Crystal; Case; Method; Remark; Result
Mg substituted for the threefold-coordinated Al of a dangling bond backed by three N, near the interface of Si3N4 with the polar faces of Al0.25Ga0.75N; 0.7 Å into the Al0.25Ga0.75N from interface 1, the metal face, (0001), of Al0.25Ga0.75N against Si3N4; r2SCAN meta-GGA; "one site in one model; not checked against measurements"; passivation reaction energy (negative if exothermic) exchanging atoms with hcp Mg and fcc Al (Fermi level at mid-gap of Al0.25Ga0.75N) 0.57 eV
m-ZrO2; Ag(Zr), charge 0, spin 1/2, about C1 symmetry, nucleus: Zr with 7 O at 2.08 to 2.18 Å, 2.08 Å from the atom with the most spin; r2SCAN on HSE06 geometries; "a lower, rearranged state exists; the isotropic part is numerically unsure by about 3 MHz; the isotropic part lacks core polarization; in a test radical the isotropic part was over 25% off the all-electron value"; ⁹¹Zr isotropic hyperfine coupling constant 13.2 MHz